{"formula": "AcPaPt₂Ge₂", "sg": "#164", "xc": "r2SCAN", "Ge quadrupolar coupling constant C_Q (absolute value) [MHz]": 0.838, "highest Ge NQR frequency [MHz]": 0.140}
{"formula": "Rb2Pu3OsO12", "sg": "P-1", "xc": "r2SCAN+U", "Os quadrupolar coupling constant C_Q (absolute value) [MHz]": 291, "highest Os NQR frequency [MHz]": 148}
{"formula": "NaNd₂OsO₆", "sg": "#14", "xc": "r2SCAN", "Os quadrupolar coupling constant C_Q (absolute value) [MHz]": 86.3, "highest Os NQR frequency [MHz]": 43.4}
{"formula": "Sr₂CeOsO₆", "sg": "#14", "xc": "r2SCAN", "Os quadrupolar coupling constant C_Q (absolute value) [MHz]": 473, "highest Os NQR frequency [MHz]": 249}
{"formula": "MnCoIr₂", "sg": "#119", "xc": "r2SCAN", "Co quadrupolar coupling constant C_Q (absolute value) [MHz]": 18.7, "highest Co NQR frequency [MHz]": 3.90}
{"formula": "La6RuIn2", "sg": "P-62m", "xc": "r2SCAN", "In quadrupolar coupling constant C_Q (absolute value) [MHz]": 278, "highest In NQR frequency [MHz]": 46.4}
{"formula": "LaIr₂In₇", "sg": "#139", "xc": "r2SCAN", "Ir quadrupolar coupling constant C_Q (absolute value) [MHz]": 82.6, "highest Ir NQR frequency [MHz]": 41.3}
{"formula": "Sr₂AuZn₄Ge₃", "sg": "#115", "xc": "r2SCAN", "Au quadrupolar coupling constant C_Q (absolute value) [MHz]": 120, "highest Au NQR frequency [MHz]": 59.9}
{"formula": "La₂Ir₃AuSi₄", "sg": "#115", "xc": "r2SCAN", "Au quadrupolar coupling constant C_Q (absolute value) [MHz]": 113, "highest Au NQR frequency [MHz]": 56.4}
{"formula": "Co₃Ni₂Ir₂", "sg": "#12", "xc": "r2SCAN", "Ir quadrupolar coupling constant C_Q (absolute value) [MHz]": 85.2, "highest Ir NQR frequency [MHz]": 42.6}
{"formula": "CoAu₂Sn₄", "sg": "#12", "xc": "r2SCAN", "Au quadrupolar coupling constant C_Q (absolute value) [MHz]": 257, "highest Au NQR frequency [MHz]": 131}
{"formula": "LiIrSb", "sg": "#129", "xc": "r2SCAN", "Ir quadrupolar coupling constant C_Q (absolute value) [MHz]": 107, "highest Ir NQR frequency [MHz]": 53.5}